Calculated properties

When P_Si in α-quartz silica (P3221) (ground-state configuration in each charge state) is calculated with HSE06 (remark: not checked against measurements), the relaxation volume of the defect with charge -1, electron chemical potential at the VBM is 7.5 Å3, the defect relaxation volume in charge state -1 at E_F = E_CBM is -9.3 Å3, the sensitivity of the defect formation energy to biaxial tensile strain in the (001) plane, charge state -1, electron chemical potential at the VBM is -77 meV/%, the lowest slope of formation energy vs. tensile strain among defect orientations, uniaxial stress along [100], charge -1, Fermi level at the valence band maximum is -57 meV/% and the max. dE_f/dε over orientations (uniaxial stress ∥ [100], tensile ε > 0, q = -1, E_F = E_VBM) is -26 meV/%.
When Nd-doped polar orthorhombic HfO2 (Pca2₁) with Nd on 6.25% of cation sites and charge-compensating vacancies on 1.56% of O sites ((111) film, in-plane biaxial strain 0%, a single quasi-random Hf30Nd2O63 configuration) is calculated with PBEsol (remark: not checked against measurements), the mean static dielectric constant at fixed strain is 23.0, the static dielectric constant perpendicular to the film plane at constant strain is 22.9, the ⟨ε_∞⟩ is 5.10, the static dielectric constant along the long a axis at fixed strain is 20.4, the κ along b (static, fixed strain) is 24.8 and the static dielectric constant along the polar c axis at fixed strain is 23.8.
When adsorbed Si2H6 on Ru(0001) with preadsorbed O at 5.9 atoms/nm² (simulation cell of 1.02 nm² in the surface plane) is calculated with optB88-vdW//rev-vdW-DF2 (remark: the same calculation in rev-vdW-DF2 missed its lab check on clean surfaces; an adsorbate has partly split; it may split as it lands), the energy of adsorption (negative = exothermic) is -3.49 eV.
We ran non-spin-polarized r²SCAN+rVV10//rev-vdW-DF2 in VASP on the reaction cyclo[CH2CH2CH2CH2CH]* → cyclo[CH2CH2CH2CHCH]* + H* on ZrSi2(021) (remark: the same calculation in rev-vdW-DF2 missed its lab check; these minima needn't be the lowest) and found that its forward barrier height from the neighboring reactant-side minimum to the saddle point is 1.389 eV and its barrier of the reverse reaction from the nearest minimum on the product side of the transition state is 0.415 eV.
We ran r²SCAN-D4//ωB97X-D3(BJ) on the gas-phase dissociative ionization e⁻ + InEt2Cl → InEtCl⁺ + C2H5 + 2 e⁻ (remark: not checked against measurements) and found that its reaction threshold energy from thermochemistry at 0 K is 8.99 eV.
We ran r²SCAN on r²SCAN+rVV10 geometries on a C atom (bonded to 2 H, O and C) of intact adsorbed EtOH on hydroxyl-covered wurtzite-type ZnO(0001) bearing 5.6 bridge-bonded OH groups per square nanometer (surface coverage 0.92 nm⁻²) (remark: the slab has an unscreened polarization field; at best metastable, as a reacted form is lower; a bond of the surface opens) and found that its initial-state Bader charge of C (no core hole) is 0.49 e, its Bader charge on C in the core-hole state, including the charge of the hole is -0.57 e and its ΔN_Bader of the adsorbate (core-hole state minus ground state, overestimates charge transfer) is 0.16.
We ran r²SCAN + Kubo-Greenwood on PBEsol geometries on Ru randomly substituted for Rh in rhodium aluminide (RhAl) (Pm-3m) (c = 2.8/100 per lattice site, or 6% relative to Rh sites only, static ions, directional average) (remark: not checked against measurements; the extrapolation to zero broadening is over 20% unsure; may be somewhat high, as the method gives the perfect crystal a resistivity too) and found that its residual electrical resistivity is 3.8 uOhm cm and its specific residual resistivity of the defects ρ_0/c is 1.3 μΩ cm per % of sites.
When the bromine–bismuth neutral-atom pair in isolation (most stable electronic state found, E = 0 for the dissociated atoms) is calculated with scalar-relativistic CCSD(T) (remark: not checked against measurements; lacks spin-orbit coupling, which matters here), the interatomic potential at 1.8 Å is 8.538 eV, the interatomic potential at 2 Å is 1.904 eV, the interatomic potential at 2.2 Å is -1.067 eV and the interatomic potential at 2.4 Å is -2.212 eV.
When gaseous [Zn(tBu)2]2 is calculated with PBE0-D3(BJ), the total dipole moment is 0.00 D, the energy of the highest occupied molecular orbital is -6.08 eV, the theoretical HOMO-LUMO energy gap is 5.31 eV, the zero-point energy (ZPE) is 1266.0 kJ/mol, the S°_298 is 728 J/(mol K) and the harmonic frequency of the mode with the highest IR intensity is 2984 cm^-1.
When the product complex of the gas-phase oxygen transfer Ir(MeCp) + N2O → IrO(MeCp) + N2 (triplet) is calculated with ωB97X-D3(BJ), the interatomic distance R(N-O) for the bond cleaved during the reaction is 3.59 Å, the Mayer bond order of the reaction's scissile N–O bond is 0.02, the separation of the iridium and oxygen atoms between which the reaction forms a bond is 1.82 Å and the Mayer bond order of the Ir–O bond formed in the reaction is 1.44.
When the reaction Mo(CH3C(CH2)(CH3)N)* → Mo* + CH3C(CH2)(CH3)N* on Si-terminated tetragonal MoSi2(112) is calculated with harmonic transition-state theory on RPBE//rev-vdW-DF2 (remark: no saddle, and the path may rise further), the log10(k_f/s⁻¹) at 200 °C is -1.6, the log10(k_f/s⁻¹) at 300 °C is 0.8 and the log10(k_f/s⁻¹) at 400 °C is 2.5.
When Si at the Σ13 (510)[001] symmetric tilt grain boundary in bcc Mo (substituting for Mo 3.0 Å from the boundary plane, one solute atom per 0.76 nm²) is calculated with r2SCAN (remark: this method missed its lab check), the ΔE_seg (bulk Mo substitutional reference, negative = exothermic segregation) is -0.08 eV.
When gaseous N2H⁻ (singlet, in loosely held pieces, anion of: diazenyl radical) is calculated with ωB97X-D3(BJ), the vibrational zero-point energy is 0.166 eV.
When O_C in 4H-silicon carbide (4H, C(h) site, q = 0, O off-center, defect density 1e20 cm⁻³) is calculated with r²SCAN + T-matrix and Boltzmann transport (remark: this method missed its lab check; rough, as a distortion around the defect is nearly unstable), the mean phonon scattering rate at 2 THz due solely to defect-induced IFC changes is 16 ns⁻¹, the mean phonon scattering rate at 3 THz due solely to defect-induced IFC changes is 540 ns⁻¹, the mean phonon scattering rate at 4 THz due solely to defect-induced IFC changes is 74 ns⁻¹, the mean phonon scattering rate at 6 THz due solely to defect-induced IFC changes is 95 ns⁻¹, the mean phonon scattering rate at 8 THz due solely to defect-induced IFC changes is 110 ns⁻¹ and the mean phonon scattering rate at 12 THz due solely to defect-induced IFC changes is 99 ns⁻¹.
When initially bare NiSi(010), in the setting Pnma, whose b is the shortest axis, after adsorbing 3.5 I per nm² (1.13 nm² cell) is calculated with RPBE//r²SCAN+rVV10 (remark: a rebuilt layer, which a real surface needn't reach; the starting surface has a lower form), the Φ is 4.42 eV and the Δφ vs. the unmodified surface is -0.12 eV.
When Pca2_1 Hf0.5Zr0.5O2:Ca with 3.12% Ca on the cation sublattice and 1.56% compensating plus 3.12% uncompensated V_O on the O sublattice (mechanically free, single Zr16Hf15CaO61 SQS, monodomain, long axis as 1, polarization as 3, sign of P taken from the fluorite reference) is calculated with r²SCAN+rVV10 (remark: not checked against measurements), the piezoelectric modulus d33 is -2.1 pm/V, the piezoelectric modulus d31 is -1.4 pm/V, the piezoelectric modulus d32 is -2.4 pm/V, the piezoelectric modulus d15 is -0.7 pm/V, the piezoelectric modulus d24 is 8.5 pm/V and the d33,f piezo coefficient of a clamped thin film (c-axis direction) is -3.30 pm/V.
We ran r2SCAN on the 9 non-hydroxyl O atoms (those within 4 Å of the defect) at interstitial H (charge +1; as a hydroxyl; nearest metals Ga at 2.5 Å, In at 2.7 Å, In at 3.0 Å, In at 3.3 Å and Zn at 3.5 Å) in a-InGaZnO (In:Ga:Zn = 2:1:1) (remark: not checked against measurements; a learned potential made the glass; without the cell's charged background, about 0.2 eV higher per unit of positive charge) and found that its mean O 1s binding energy shift in the initial-state approximation, relative to the same atoms without the defect is 0.12 eV.
When one Ti atom on free-standing monolayer 1T-PtSe2 with two Se vacancies, one in each face and as close as they can be is calculated with rev-vdW-DF2 on r²SCAN+rVV10 geometries (remark: the same calculation in r2SCAN+rVV10 missed its lab check; a lower state that displaces an atom of the sheet isn't counted), the adsorption energy at the most stable site, relative to the isolated atom (positive = bound) is 6.57 eV.
When a Zn atom (neighbours O at 1.98, 1.99, 2.03, 2.05 and 2.29 Å; nearest metal Ga at 2.81 Å) in a-InGaZnO (In:Ga:Zn = 1:1:2) (quenched, defect-free, sample ID 1) is calculated with HSE06 ΔSCF on r²SCAN geometries (remark: not checked against measurements; a learned potential made the glass), the core-electron binding energy shift ΔCEBE of Zn 2p from the Zn mean in the defect-free film is -0.07 eV.
We ran PBEsol + defect scattering theory on Nb_Al in ruthenium aluminide (RuAl) (Pm-3m) (remark: not checked against measurements) and found that its residual resistivity per atomic percent in the dilute limit is 4.25 μΩ cm per at.%.
When the reaction RuO4 → RuO3* + O* at a full inhibitor layer of N,N-dimethylaniline (bound by PhNMe2 → C8H10N* + ½ H2; 2.2 per nm²) on TiN(100) (clean surface) (10 Pa gas pressure, 1.78 nm² cell) is calculated with transition-state theory on rev-vdW-DF2//r²SCAN+rVV10 (remark: not checked against measurements; an unconfirmed saddle; its electronic state is in doubt; with estimated vibrations), the lg(r_net / s⁻¹) per site, competing pathways excluded, T = 150 °C is 4.3, the lg(r_net / s⁻¹) per site, competing pathways excluded, T = 250 °C is 4.3 and the lg(r_net / s⁻¹) per site, competing pathways excluded, T = 350 °C is 4.2.
We ran PBE0-D3(BJ)//ωB97X-D3(BJ) on the gas-phase dissociative ionization e⁻ + Ir(Me-amd)(C2H4) → Ir(C2H4) + Me-amd⁺ (rearranged) + 2 e⁻ (Me-amd: N,N'-dimethylacetamidinato) (remark: not checked against measurements) and found that its reaction threshold energy from thermochemistry at 0 K is 11.79 eV.
We ran r²SCAN+rVV10 on a free-standing θ-Al2O3(100) slab (C2/m) with 6 cation layers (Miller indices referred to a 11.8 × 2.9 × 5.6 Å cell, 2×1 surface cell, 3 H2O adsorbed per 33 Å² cell on each surface) (remark: not checked against measurements) and found that its d_1,2 (cation layers numbered from the surface, mean of both surfaces) is 2.843 Å, its d_2,3 (cation layers numbered from the surface, mean of both surfaces) is 2.864 Å and its d_3,4 (cation layers numbered from the surface, mean of both surfaces) is 2.842 Å.
When a Zn atom (bonded to 4 O at 1.93 to 2.05 Å) in amorphous oxide of In and Zn in the atomic ratio 1:3 (quenched, defect-free, sample ID 4) is calculated with r²SCAN with semicore states (remark: such values missed their lab check; a learned potential made the glass), the nuclear quadrupole coupling constant C_Q of ⁶⁷Zn is -19.0 MHz.